DFT results

DFT (r2SCAN) gives substitutional Cu on the Al site at the Σ3 (111)[1-10] symmetric tilt grain boundary of CsCl-type IrAl (A = 0.62 nm² per solute) (remark: not checked against measurements) an E_seg at the most stable segregation site, relative to a substitutional site in bulk IrAl (negative if bound) of 0.76 eV.